zircon-type yttrium chromate(V) | rev-vdW-DF2 | spin moment of Cr: 0.74 μB